Computed values

hexagonal Ir2Si3 (P6_3/mmc)
functional: r2SCAN+rVV10
ΔHf: -0.56 eV atom⁻¹

orthorhombic Al3ScSi2O10 (Pnn2)
functional: GGA-PBEsol
ΔHf: -3.06 eV atom⁻¹

RbPbIrH6 (P3m1)
functional: LDA
remark: doubtful: it includes the strain energy of another functional's geometry
ΔHf: -0.26 eV atom⁻¹

half-Heusler IrTiSb
functional: GGA-PBEsol
ΔHf: -0.79 eV atom⁻¹